Computed values

Ti4Fe in No. 87 by EAM (force field) (remark: without LO-TO splitting) => highest optical phonon frequency at Γ 301 cm-1
Ca3InO in No. 221 by LDA (remark: without LO-TO splitting) => highest optical phonon frequency at Γ 301 cm-1
LaIr in R-3m, on the lattice of LaCo by PBEsol (remark: without LO-TO splitting) => highest optical phonon frequency at Γ 163 cm-1
MgPd2Ga in P4/mmm by HSE06 (remark: doubtful: it relaxed to a cell whose proportions differ from the given one's by over 8%; without LO-TO splitting) => highest optical phonon frequency at Γ 278 cm-1
Ta2Se3 in P21/m, -3% biaxial strain in the (010) plane, other dimensions held by r2SCAN (remark: without LO-TO splitting) => highest optical phonon frequency at Γ 293 cm-1
Au2In2Sb in P-3m1, -1.5% uniaxial strain along [11-20] by HSE06 (remark: without LO-TO splitting) => highest optical phonon frequency at Γ 136 cm-1
In4GaP5 in No. 44 by PBEsol (remark: without LO-TO splitting) => highest optical phonon frequency at Γ 350 cm-1
RbCaSbI6 in No. 149 by MACE-MPA-0 (machine-learned potential) (remark: without LO-TO splitting) => highest optical phonon frequency at Γ 179 cm-1